RuSi in Pm-3m, Co migration by the vacancy mechanism, on Si's site, paired with a vacancy of Si; DFT (r2SCAN) (remark: a structure wasn't relaxed in its final electronic state); cobalt Bader net charge in the minimum-energy state: 0.49 e; Co magnetic moment in the lowest-energy configuration: 1.89 Bohr magnetons; relaxation volume Ω_rel of the lowest-energy state: -6.4 Å³; shortest Co-Ru distance in the lowest-energy state: 2.55 Å; shortest Co-Si distance in the lowest-energy state: 2.83 Å
conversion of [Te(HO₂)(OH)₃(H₂O)] to [Te(HO₂)₂(OH)₂(H₂O)] in water with uptake of H₂O₂ and release of H₂O, ligand, in any protonation state: peroxide; ωB97M-V/SMD//B3LYP-D4 with 12 explicit outer waters (remark: not checked against measurements, and ωB97M-V/SMD's mean absolute error on binding constants is 2.5 log units); logarithmic equilibrium constant log K at 25 °C: -0.2; standard-state reaction Gibbs free energy (25 °C): 1.0 kJ mol⁻¹
polar o-phase ZrO₂ (Pca2_1) doped with Sr on 3.12% of cation sites, with 1.56% of the O sites vacant for charge compensation and a further 3.12% vacant uncompensated, no applied stress, one quasirandom Zr₃₁SrO₆₁ supercell, single-domain homogeneous reversal by way of the T phase (P4_2/nmc); HSE06 on r²SCAN+rVV10 geometries (remark: not checked against measurements); polarization switching barrier: 37.1 meV per formula unit
beta-Si₃N₄, magnesium–phosphorus defect pair (Mg_Si–P_Si), charge 0, spin 1/2, about C1 symmetry, nucleus: Mg with 4 N at 1.92 to 2.00 Å, part of the defect, 2.0 Å from the atom with the most spin; DD-PBE0 on HSE06 geometries (remark: the isotropic part lacks core polarization); ²⁵Mg isotropic hyperfine coupling constant: 2.88 MHz; ²⁵Mg axial hyperfine parameter b (A∥ = a + 2b): -0.18 MHz
first intermediate in the aqueous cleavage of the Si-P bond of Si(OH)3-PH2 (a cluster model of phosphorus-doped silicon) by water, 3 further explicit waters, in pure water, associative path; at this point: adduct; B3LYP-D4/C-PCM; Si–P(leaving group) distance: 2.278 Å
SiCl3F adsorbed on Co/Si-terminated CoSi2(110); rev-vdW-DF2; intramolecular F–Si bond length of the adsorbed species: 1.59 Å; intramolecular Si–Cl bond length of the adsorbed species: 2.03 Å
zinc-blende GaAs in F-43m, Re on Ga's site, charge 0, atom: Ga with 4 As at 2.45 to 2.48 Å, 4.0 Å from the defect; DFT (r2SCAN); ground-state Bader charge of Ga: 0.64 e; Ga Bader charge variation ΔQ with respect to the perfect lattice: -0.03 e
amorphous In2O3, O atom (bonded to 3 In; 2.69 Å from the defect) at an O vacancy holding one H (charge +1; as H on metal; the missing O was bonded to 4 In; nearest metals In at 2.2 Å, In at 2.3 Å, In at 2.3 Å, In at 2.6 Å and In at 3.9 Å); LAK on r²SCAN geometries (remark: such values missed their lab check; a learned potential made the glass); C_Q(¹⁷O): -2.38 MHz
hydroxylated β-Ga2O3(010), with 5.8 terminal OH and 5.8 bridging OH per nm², surface O atom (bonded to H and Ga, and to Al of the adsorbate; 0.1 Å below the adsorbate-free surface's top heavy atom; one of 2 alike) beside the adsorbed product of the step O-H* + AlMe3 → O-AlMe2* + CH4, coverage 0.73 per nm²; r²SCAN+rVV10 (remark: the product may have lower forms); O–H bond length: 0.96 Å; O–Ga bond length: 1.87 Å; d(O–Al_ads): 2.00 Å
gas-phase dissociation LaCl3(SMe2) → LaCl3 + Me2S; CCSD(T)//ωB97X-D3(BJ) (remark: not checked against measurements); energy required to break the bond at T = 0 K: 1.08 eV
single nitrogen vacancy near the interface of fully strained Al₀.₂₅Ga₀.₇₅N on (0001)-oriented GaN, 1.6 Å into the Al0.25Ga0.75N from interface 2, the N face, (000-1), of GaN against Al0.25Ga0.75N; TASK (remark: one site in one model; a metastable level in HSE06; the same calculation in HSE06 missed its lab check); energy of the +3/+2 transition level relative to the valence-band edge of GaN: 0.01 eV
alpha-Al₂O₃, calcium–fluorine defect pair (Ca_Al–F_O), ground-state configuration in each charge state; hybrid DFT (HSE06) (remark: not checked against measurements); relaxation volume of the defect with charge 0: 12.7 Å³; formation energy sensitivity to equibiaxial tensile strain in the (001) plane for the defect with charge 0, ∂E_form/∂ε: -381 meV/%; strain sensitivity of the defect formation energy under [100] uniaxial tensile stress, signed minimum over orientations (q = 0): -152 meV/%; strain derivative of the defect formation energy for uniaxial stress along [100] (tensile strain positive), charge state 0, maximum over defect orientations: -107 meV/%
wurtzite AlN in P6₃mc, #186, germanium–vacancy defect pair (Ge_Al–Vac_Al), charge +1, spin 3/2, about Cs symmetry, nucleus: Al with 4 N at 1.87 to 1.89 Å, 1.88 Å from the atom with the most spin, mean of 2 alike; r²SCAN on HSE06 geometries (remark: the sign means little, as η is near 1); quadrupole coupling constant C_Q(²⁷Al): -2.76 MHz
baddeleyite (ZrO₂), magnesium–yttrium defect pair (Mg_Zr–Y_Zr), ground-state configuration in each charge state; hybrid DFT (HSE06) (remark: not checked against measurements); lowest principal elastic dipole moment at charge -1 and E_F = E_v (positive sign: defect expands the lattice): -1.6 eV; middle of the three eigenvalues of the elastic dipole P, charge state q = -1, Fermi level pinned at the VBM, P > 0 for expansion: 3.9 eV; largest eigenvalue of the defect force-dipole tensor at charge -1, with the Fermi level at the valence band edge (positive when the defect expands the lattice): 15.3 eV
step HfCl₄* + SiI₃* → HfCl₃* + SiClI₃* on the Si-terminated (210) facet of HfSi (axes b < c < a); harmonic transition-state theory on optB88-vdW//rev-vdW-DF2 (remark: the same calculation in rev-vdW-DF2 missed its lab check on barriers; an adsorbate has partly split; close to its periodic image, so may depend on the cell's size; the barrier may be too low, as DFT didn't follow the whole path; a much lower path may exist); log10 of the forward rate constant in site⁻¹ s⁻¹ at 200 °C and unit coverages: -7.2; log10 of the forward rate constant in site⁻¹ s⁻¹ at 300 °C and unit coverages: -3.8; log10 of the forward rate constant in site⁻¹ s⁻¹ at 400 °C and unit coverages: -1.4
O-deficient, N-doped monoclinic ZrO₂ (P21/c), 3.12% of anion sites holding N and 1.56% of O sites empty for charge neutrality, in-plane lattice fixed to that of the (001)-oriented polar phase under -2% biaxial strain, own lowest-energy orientation, Zr₃₂O₆₁N₂ supercell; DFT (r2SCAN) (remark: not checked against measurements); energy difference from the polar Pca2_1 film, E − E_film(Pca2_1): -43.6 meV per formula unit
C-type Y₂O₃, hafnium atom occupying an yttrium lattice site (Hf_Y), yttrium site having 6 oxygen neighbours, mean distance 2.28 Å, excess of spin-up over spin-down worth 0 μB at charge +1 and 1 μB at charge 0, charge +1 relaxed to a metastable form; DD-r²SCAN; generalized coordinate change ΔQ, charge states +1/0: 2.85 amu^½ Å; ΔR_max between charge states +1 and 0: 0.14 Å
bare Pt(111), ordered monolayer of the sulfonic acid C4H10O3S (R-SO3H → RSO3* + ½ H2, R = butyl), 4.28 molecules per nm², 2 per cell; rev-vdW-DF2 (remark: not checked against measurements); substrate workfunction (WF) before SAM deposition: 5.99 eV
amorphous In-Ga mixed oxide with a molar In-to-Ga ratio of 1:5, O atom (bonded to 3 Ga; 2.94 Å from the defect) at an O vacancy (charge 0; the missing O was bonded to 1 In and 2 Ga; nearest metals Ga at 1.6 Å, Ga at 2.1 Å, In at 2.2 Å, Ga at 3.0 Å and Ga at 3.3 Å); DFT (r2SCAN) (remark: not checked against measurements; a learned potential made the glass; with the core hole its sign may differ); O 1s BE shift (initial state only) vs. mean O BE of the defect-free film: 0.15 eV; initial-state O 1s core-level binding energy shift relative to the same atom in the defect-free structure: 0.08 eV
reaction Si3H8* → SiH3SiH2* + SiH3* on Ni-terminated δ-Ni2Si(100) (axes b < a < c) precovered with 5.7 CO per nm², lateral cell area: 1.05 nm²; RPBE//rev-vdW-DF2 (remark: the barrier may be too high, as the path starts above the reactants' lowest state); energy of the activated complex relative to the reactant in the gas phase: 1.17 eV
substrate-free HfO₂ film with a thickness of 6 cation layers, cut parallel to the (111) plane of the polar Pca21 crystal, polar c axis, 1 OH⁻ and 1 H⁺ on the positive and negative faces respectively, doping 2 Gd_Hf and 1 O vacancy per 45 Å², dopants at the positive-face surface cation layer; r²SCAN on r²SCAN+rVV10 geometries (remark: the same calculation in r2SCAN+rVV10 missed its lab check; includes a lasting rearrangement of the host; the doped film is only metastable with the dopants in the middle); dopant segregation energy relative to the middle of the slab (negative = favorable): -1.268 eV per Gd
bare Cu(111), ordered monolayer of the phosphonic acid C4H11O3P (R-PO(OH)2 → RPO3* + H2, R = butyl), 5.21 molecules per nm², 2 per cell; BEEF-vdW on rev-vdW-DF2 geometries (remark: not checked against measurements; the molecules pull a cation off the surface, and may etch it); monolayer formation energy per molecule from the uncoated substrate and the vapor (negative values favorable): -0.09 eV
Si₂Cl₆* dissociation to 2 SiCl₃* on the Si termination of NbSi₂(10-12), precovered with 16.9 Nb per nm², lateral cell area: 1.53 nm²; RPBE//rev-vdW-DF2 (remark: the surface itself rearranges; the layer rearranges into a lower form than its reference; the layer is metastable; the clean surface's value is doubtful; only an estimate, as no saddle converged; a reactant or product has no intact minimum); change in apparent activation energy relative to the clean surface, both measured from the gas phase: -1.73 eV
amorphous mixed oxide of indium, gallium and zinc in the atomic proportions 1:1:4, In atom (with a share of the trapped electrons; neighbours O at 2.14, 2.22, 2.23 and 2.26 Å; nearest metal Zn at 2.63 Å; 4.28 Å from the defect) at interstitial H (charge -1; as a hydroxyl; nearest metals Zn at 2.3 Å, Zn at 2.7 Å, Zn at 2.7 Å, Ga at 2.8 Å and In at 2.8 Å); DFT (r2SCAN) (remark: such values missed their lab check, which had only other elements; a learned potential made the glass; metals trap two of the electrons, and in HSE06 such forms are almost never as stable as charge +1; includes a lasting rearrangement of the glass); nuclear quadrupole interaction constant C_Q(¹¹⁵In): -259 MHz; electric field gradient asymmetry parameter: 0.46